Simulation summary

r2SCAN+rVV10 gives one HF molecule in amorphous SiN:H network in which H makes up 20% of the atoms (Si44N62H26 cell) (at one cell's bottleneck, in a ring of 7 Si and 7 N atoms, centred 0.88 Å from the nearest atom of the undisturbed glass, closest contact H to H 1.09 Å) (remark: the glass is a bond-switching model; for the intact gas, which may also react with the glass) a jump distance of 3.8 Å, a maximum net host-atom displacement Δr_max for the jump of 0.6 Å, a saddle-point energy of that single hop relative to its higher-energy endpoint (lower-precision settings) of 0.56 eV and an energy barrier for that single jump from its lower-energy side at coarser settings of 2.62 eV.

r2SCAN+rVV10 predicts that one H2 molecule in Si4O5N2 in non-crystalline form (at one cell's bottleneck, in a ring of 7 Si, 3 N and 4 O atoms, centred 2.22 Å from the nearest atom of the undisturbed glass, closest contact H to O 2.25 Å) (remark: a learned potential made the glass) has a jump distance of 3.4 Å, a maximum net host-atom displacement Δr_max for the jump of 0.2 Å, a saddle-point energy of that single hop relative to its higher-energy endpoint (lower-precision settings) of 0.02 eV and an energy barrier for that single jump from its lower-energy side at coarser settings of 0.31 eV.

r2SCAN+rVV10 predicts that one HCl molecule in BPSG with an atomic ratio B:P:Si = 3:2:14 (modeled as Si28B6P4O75) (at one cell's bottleneck, in a ring of 7 Si, 2 B and 9 O atoms, centred 2.1 Å from the nearest atom of the undisturbed glass, closest contact H to O 1.95 Å) (remark: the glass is a bond-switching model; for the intact gas, which may also react with the glass; the top is approximate, as no saddle converged) has a jump distance of 6.1 Å, a maximum net host-atom displacement Δr_max for the jump of 0.4 Å, a saddle-point energy of that single hop relative to its higher-energy endpoint (lower-precision settings) of 0.66 eV and an energy barrier for that single jump from its lower-energy side at coarser settings of 0.94 eV.

r2SCAN+rVV10 gives one He atom in methylated silica glass (SiCOH) with equal numbers of methyl groups and Si atoms (simulation cell Si22C22O33H66) (at one cell's bottleneck, centred 1.49 Å from the nearest atom of the undisturbed glass, closest contact He to H 2.26 Å) (remark: the glass is a bond-switching model) a jump distance of 4.7 Å, a maximum net host-atom displacement Δr_max for the jump of 1.7 Å, a saddle-point energy of that single hop relative to its higher-energy endpoint (lower-precision settings) of 0.09 eV and an energy barrier for that single jump from its lower-energy side at coarser settings of 0.21 eV.

r2SCAN+rVV10 predicts that one Ar atom in SiO2 in non-crystalline form (at one cell's bottleneck, in a ring of 8 Si and 8 O atoms, centred 2.03 Å from the nearest atom of the undisturbed glass, closest contact Ar to O 2.62 Å) (remark: a learned potential made the glass) has a jump distance of 7.2 Å, a maximum net host-atom displacement Δr_max for the jump of 0.3 Å, a saddle-point energy of that single hop relative to its higher-energy endpoint (lower-precision settings) of 0.97 eV and an energy barrier for that single jump from its lower-energy side at coarser settings of 1.46 eV.

r2SCAN+rVV10 predicts that one HF molecule in amorphous SiOCN (hydrogen content 11 at.%, cell composition Si40O40N18C10H14) (at one cell's bottleneck, centred 2.16 Å from the nearest atom of the undisturbed glass, closest contact H to N 2.16 Å) (remark: the glass is a bond-switching model; for the intact gas, which may also react with the glass; the gas only turns or shifts at the saddle) has a jump distance of 0.3 Å, a maximum net host-atom displacement Δr_max for the jump of 0.3 Å, a saddle-point energy of that single hop relative to its higher-energy endpoint (lower-precision settings) of 0.07 eV and an energy barrier for that single jump from its lower-energy side at coarser settings of 0.09 eV.

r2SCAN+rVV10 gives one He atom in P-doped silica glass (PSG, atomic P/Si = 1/8, Si32P4O74 supercell) (at one cell's bottleneck, in a ring of 6 Si and 6 O atoms, centred 2.11 Å from the nearest atom of the undisturbed glass, closest contact He to O 2.29 Å) (remark: the glass is a bond-switching model) a jump distance of 4.1 Å, a maximum net host-atom displacement Δr_max for the jump of 0.2 Å, a saddle-point energy of that single hop relative to its higher-energy endpoint (lower-precision settings) of 0.10 eV and an energy barrier for that single jump from its lower-energy side at coarser settings of 0.23 eV.

r2SCAN+rVV10 predicts that one N2 molecule in hydrogenated amorphous silicon carbonitride (SiCN:H) with 21% H (modelled as Si46N32C26H28) (at one cell's bottleneck, centred 1.21 Å from the nearest atom of the undisturbed glass, closest contact N to H 1.93 Å) (remark: the glass is a bond-switching model; for the intact gas, which may also react with the glass; the gas only turns or shifts at the saddle; the gas is partly an ion, which semilocal DFT favours) has a jump distance of 0.6 Å, a maximum net host-atom displacement Δr_max for the jump of 3.3 Å, a saddle-point energy of that single hop relative to its higher-energy endpoint (lower-precision settings) of 0.70 eV and an energy barrier for that single jump from its lower-energy side at coarser settings of 1.32 eV.

r2SCAN+rVV10 gives one CO molecule in amorphous SiBCN (hydrogen content 8 at.%, cell composition Si28B24N54C8H10) (at one cell's bottleneck, in a ring of 4 Si, 4 B, 2 C and 6 N atoms, centred 1.84 Å from the nearest atom of the undisturbed glass, closest contact O to H 1.88 Å) (remark: the glass is a bond-switching model; for the intact gas, which may also react with the glass) a jump distance of 9.9 Å, a maximum net host-atom displacement Δr_max for the jump of 1.5 Å, a saddle-point energy of that single hop relative to its higher-energy endpoint (lower-precision settings) of 1.27 eV and an energy barrier for that single jump from its lower-energy side at coarser settings of 1.28 eV.

r2SCAN+rVV10 predicts that one HCl molecule in a-C:H with 36 at.% H (modeled as C96H54) (at one cell's bottleneck, in a ring of 24 C atoms, centred 1.65 Å from the nearest atom of the undisturbed glass, closest contact H to C 1.62 Å) (remark: the glass is a bond-switching model; for the intact gas, which may also react with the glass; a lower path may be missing) has a jump distance of 4.6 Å, a maximum net host-atom displacement Δr_max for the jump of 0.5 Å, a saddle-point energy of that single hop relative to its higher-energy endpoint (lower-precision settings) of 1.50 eV and an energy barrier for that single jump from its lower-energy side at coarser settings of 2.10 eV.

r2SCAN+rVV10 predicts that one H2O molecule in porous organosilicate glass (SiCOH) with two methyl groups to three Si (modelled as Si27C18O45H54) (at one cell's bottleneck, centred 2.07 Å from the nearest atom of the undisturbed glass, closest contact H to O 1.98 Å) (remark: the glass is a bond-switching model) has a jump distance of 2.9 Å, a maximum net host-atom displacement Δr_max for the jump of 0.2 Å, a saddle-point energy of that single hop relative to its higher-energy endpoint (lower-precision settings) of 0.03 eV and an energy barrier for that single jump from its lower-energy side at coarser settings of 0.05 eV.

r2SCAN+rVV10 predicts that one Ne atom in hydrogenated amorphous SiC with 42 atomic percent hydrogen (simulated as Si40C44H60) (at one cell's bottleneck, centred 1.37 Å from the nearest atom of the undisturbed glass, closest contact Ne to H 2.03 Å) (remark: the glass is a bond-switching model) has a jump distance of 7.2 Å, a maximum net host-atom displacement Δr_max for the jump of 0.1 Å, a saddle-point energy of that single hop relative to its higher-energy endpoint (lower-precision settings) of 0.47 eV and an energy barrier for that single jump from its lower-energy side at coarser settings of 0.49 eV.

r2SCAN+rVV10 gives one H2O molecule in Si42C10O64 model of amorphous silicon oxycarbide containing 9 at.% carbon and no hydrogen (at one cell's bottleneck, in a ring of 7 Si and 7 O atoms, centred 2.28 Å from the nearest atom of the undisturbed glass, closest contact H to O 1.88 Å) (remark: the glass is a bond-switching model; for the intact gas, which may also react with the glass) a jump distance of 5.1 Å, a maximum net host-atom displacement Δr_max for the jump of 0.2 Å, a saddle-point energy of that single hop relative to its higher-energy endpoint (lower-precision settings) of 0.45 eV and an energy barrier for that single jump from its lower-energy side at coarser settings of 0.93 eV.

r2SCAN+rVV10 gives one H2 molecule in Al2O3 in non-crystalline form (at one cell's bottleneck, in a ring of 4 Al and 4 O atoms, centred 1.88 Å from the nearest atom of the undisturbed glass, closest contact H to O 1.99 Å) (remark: a learned potential made the glass) a jump distance of 3.7 Å, a maximum net host-atom displacement Δr_max for the jump of 0.2 Å, a saddle-point energy of that single hop relative to its higher-energy endpoint (lower-precision settings) of 1.35 eV and an energy barrier for that single jump from its lower-energy side at coarser settings of 1.37 eV.

r2SCAN+rVV10 predicts that one Ne atom in hydrogenated amorphous silicon carbon nitride (SiCN:H) with 39 at.% H (model composition Si36N22C28H54) (at one cell's bottleneck, in a ring of 12 Si, 5 C and 7 N atoms, centred 1.75 Å from the nearest atom of the undisturbed glass, closest contact Ne to H 2.01 Å) (remark: the glass is a bond-switching model) has a jump distance of 6.4 Å, a maximum net host-atom displacement Δr_max for the jump of 0.1 Å, a saddle-point energy of that single hop relative to its higher-energy endpoint (lower-precision settings) of 0.78 eV and an energy barrier for that single jump from its lower-energy side at coarser settings of 0.80 eV.